First-principles data

Task: estimate the HSE06 hybrid DFT result for NaCu2 (Fd-3m) (remark: without LO-TO splitting).
Answer: top optical phonon 222 cm⁻¹

Task: estimate the r2SCAN meta-GGA result for CsSnCO3F (P-6m2).
Answer: volume 18 Å³ per atom

Q: What does rMS-RPBEl give for Al9Ni2Sr (P6/mmm, No. 191)?
A: The calculated band gap is 0.0 eV.

Task: estimate the PET-OMat-S (machine-learned potential) result for Br3Cl2H3ILi3 (Cm, No. 8).
Answer: energy of formation -1.1 eV per atom

Q: What does r2SCAN meta-GGA give for Sc2GaAlN4 (P2/m) (-1% uniaxial strain along [100])?
A: The lattice constant a is 5.200 Å, the lattice constant b is 3.090 Å, the lattice constant c is 5.327 Å, the density is 4.987 g/cm³, the mean distance to the nearest neighbour is 2.121 Å and the shortest distance from Sc to its first shell of neighbours is 2.174 Å.

Q: What does DFT (PBEsol) give for A15 V3Sn (Pm-3n) (-0.5% biaxial strain in the (001) plane)?
A: The lowest optical phonon at the zone centre (negative if imaginary) is 90.70 cm⁻¹.

Task: estimate the DFT (PBEsol) result for ordered MgS0.5Te0.5 (P3m1, No. 156) ([0001] axis strained uniaxially by -2%).
Answer: volume 27 Å³ per atom

Q: What does r2SCAN meta-GGA give for HfOSTi (R3m, No. 160)?
A: The energy of formation is -1.9 eV per atom.